| formula | system | functional | remark | result |
|---|---|---|---|---|
| the aqueous cleavage of the Si-Si bond of Si(OH)3-SiH3 (a cluster model of silicon) by OH⁻ | 3 further explicit waters, etchant at 1 mol/L, associative path | PBE0-D3(BJ)/SMD//B3LYP-D4 | this method missed its lab check | Gibbs free energy of activation ΔG‡ at 25 °C for the greatest climb from the reactants or any previously reached minimum 53.9 kJ/mol; log10(k$_{Eyring}$/s⁻¹) per bond at 25 °C with 1 mol/L etchant 3.3 |
| asymmetric Σ3 (771)/(113) [1$\bar{1}$0] tilt boundary in diamond-cubic carbon | - | HSE06 hybrid DFT | from thin grains and few k-points, so it can be tenths of an eV off; the two grains' band edges are offset, which narrows the gap; a lower structure may exist; may depend on the cell's size | calculated Eg 2.61 eV; highest filled level measured from the bulk valence band maximum 0.02 eV; lowest empty level relative to the bulk CBM -2.56 eV |
| hydrogenated amorphous silicon carbide (SiC:H) with 42% H (modelled as Si40C44H60) | one Xe atom, at one cell's lowest site, centred 2.51 Å from the nearest atom of the undisturbed glass, closest contact Xe to H 2.63 Å | r²SCAN on r²SCAN+rVV10 geometries | not checked against measurements; the glass is a bond-switching model | E$_{sol}$ (vs. free gas, < 0 if bound) 0.49 eV |
| the gas-phase insertion MoO2Br2 + SiF2 → MoO2(SiBrF2)Br | - | ωB97M-V//ωB97X-D3(BJ) | this method missed its lab check on transition metals' reaction enthalpies; a species has a lower, rearranged form | enthalpy of reaction at 298 K -89.3 kJ/mol; ΔG of reaction at 100 °C and 1 bar -30.5 kJ/mol; ΔG of reaction at 200 °C and 1 bar -13.8 kJ/mol; ΔG of reaction at 300 °C and 1 bar 2.9 kJ/mol; ΔG of reaction at 400 °C and 1 bar 19.5 kJ/mol |